First-principles data

[r2SCAN] Mg₆ZnIn₂ [P6̄2m], (101̄0) surface, 21.0 Å film: work function φ = 3.9 eV
[PBEsol] Fe4Co3Pd [I41/amd], (110) surface, 10.2 Å film: work function φ = 4.9 eV
[r2SCAN+D3(BJ)] CaRh₂GeP [I4mm], (100) surface, 8.0 Å film: work function φ = 4.0 eV
[optB88-vdW] ZrTi2Nb2N5 [I4mm], (110) surface, 8.7 Å film: work function φ = 3.0 eV
[HSE06] Ca₂PtAu [P4/mmm], (110) surface, 9.9 Å film: work function φ = 2.9 eV
[HSE03] Hf₂Ni₄ZnAl [P3̄m1], (112̄0) surface, 10.1 Å film: work function φ = 4.3 eV
[HSE06] Sc3IrRh2Sn3 [P-62m], (10-10) surface, 19.2 Å film: work function φ = 4.1 eV
[r2SCAN] VPt8, (110) film, about 12 Å thick, with Ni for the outermost Pt (remark: doubtful): work function φ = 4.5 eV
[HSE06] ZrAuZn₂ [F4̄3m], (110) surface, 6.8 Å film: work function φ = 4.2 eV
[HSE06] ordered CaSnAs₀.₅P₀.₅, (110)-oriented film, about 12 Å thick, with Ba for the outermost Ca: work function φ = 2.9 eV
[r2SCAN+rVV10] ordered WSe₀.₅Te₁.₅ [Pm], two-dimensional structure, 4 layers (remark: doubtful): work function φ = 4.5 eV
[HISS] Pt₂NiCuAl₆ [P3m1], (112̄0) surface, 8.3 Å film: work function φ = 4.9 eV
[WC] SrZnSn2 [P21/m], (010) surface, 6.8 Å film: work function φ = 3.8 eV
[r2SCAN+D3(BJ)] NiNb2S4Se2 [C2/m], sheet, 2 layers: work function φ = 5.5 eV
[HISS] CaAgCuSi₂, (100)-oriented film, about 8 Å thick, with Zn for the outermost Ag (remark: doubtful: the k-mesh, or the interpolation on it, may be too coarse): work function φ = 4.0 eV
[vdW-DF2] rutile molybdenum(IV) oxide, (101) surface, 5.2 Å film: work function φ = 5.0 eV; vs expt.: MoO2 (P21/c): work function = 5.9 eV (photoemission spectroscopy)
[HISS] Mn₂IrSi [F4̄3m], (110) surface, 6.1 Å film (remark: doubtful): work function φ = 4.7 eV
[PBEsol] ZrNiSi [P6₃mc], (112̄0) surface, 8.0 Å film: work function φ = 4.2 eV
[HSE12] VFeGa, (110)-oriented film, about 10 Å thick: work function φ = 4.5 eV
[PBEsol] SrCo₂Ga₅ [Immm], (100) surface, 9.9 Å film: work function φ = 4.0 eV
[HSE06] Zr₆CN₂ [P3̄1m], (101̄0) surface, 9.8 Å film: work function φ = 3.1 eV
[LDA] Y₈Ag₂Ga, (100)-oriented film, about 8 Å thick (on the ordered crystal's own axes), with Cd for the outermost Ag: work function φ = 3.7 eV
[HSE06] Hf2NbCN2 [I4mm], (110) surface, 4.5 Å film: work function φ = 2.4 eV
[r2SCAN+D4] Ag₄CuIn [P3m1], (112̄0) surface, 8.8 Å film: work function φ = 4.1 eV